First-principles data

Calculations on Cu2HgGeTe4 (space group C2) with HSE06 (remark: doubtful: it includes the strain energy of another functional's geometry) yield a ΔE vs. I-42m order of 15.61 meV/atom.
With vdW-DF2, we obtain for In4PAsSb2 (space group C2) (remark: doubtful: it includes the strain energy of another functional's geometry) a ΔE vs. I-42m order of -14.19 meV/atom.
Calculations on Ga4SnSb2Te (space group Fmm2) (Fmm2 ordering) with B1WC (remark: doubtful: it includes the strain energy of another functional's geometry) yield a ΔE vs. I-42m order of 15.73 meV/atom.
Calculations on Cu2BiScSe4 (space group Amm2) with HSE06 yield a ΔE vs. I-42m order of -7.341 meV/atom.
Calculations on Cu2InAlSe4 (space group Aem2) with WC (remark: doubtful: it includes the strain energy of another functional's geometry) yield a ΔE vs. I-42m order of 30.45 meV/atom.
With PET-OMat-S (machine-learned potential), we obtain for Cu2InGaTe4 (space group Amm2) a ΔE vs. I-42m order of 7.394 meV/atom.
Calculations on Cd3HgTe4 (space group Amm2) with PET-OMat-S (machine-learned potential) yield a ΔE vs. I-42m order of -0.604 meV/atom.
Calculations on Zn2CrS4 (space group Ama2) with PET-OMat-S (machine-learned potential) (remark: doubtful: it includes the strain energy of another functional's geometry) yield a ΔE vs. I-42m order of 115.5 meV/atom.
Calculations on MgCdHg2Se4 (space group Pmm2) with TM (remark: doubtful: it includes the strain energy of another functional's geometry) yield a ΔE vs. I-42m order of -0.144 meV/atom.
Calculations on NaLi2AgI4 (space group Ama2) with HSE06 yield a ΔE vs. I-42m order of -0.991 meV/atom.
With mBEEF, we obtain for Li2HgBr4 (space group Ama2) (remark: doubtful: it includes the strain energy of another functional's geometry) a ΔE vs. I-42m order of 15.78 meV/atom.
Calculations on MgHgZn2Te4 (space group Ama2) with LDA (remark: doubtful: it includes the strain energy of another functional's geometry) yield a ΔE vs. I-42m order of 1.649 meV/atom.